| Formula | System | Theory | Equilibrium length of the product's new Si-Cl bond [Å] | Equilibrium length of the product's new Si-H bond [Å] |
|---|---|---|---|---|
| hydrogen-passivated Si(100)-2×1 surface with one hydrogen atom on each dimer atom | etch step (*Si)2(*SiH)Si(NH2) + HCl(g) → (*Si)2SiCl(NH2) + *SiH2 (HCl breaking the Si-Si dimer bond), 1.18 nm² surface cell | r2SCAN+rVV10 | 2.09 | 1.48 |